First-principles data

1. Mg substituting for Cu at the Σ5 (210)[001] symmetric tilt grain boundary in fcc Cu, one Mg atom per 0.14 nm² of boundary, pulled along its normal at 0 K with the lateral lattice held, 30-site bicrystal 3.6 Å across at its narrowest with boundaries 12 Å apart: DFT-PBEsol (remark: not checked against measurements) gain in theoretical tensile strength over the clean boundary (negative if weakened) -37.3 %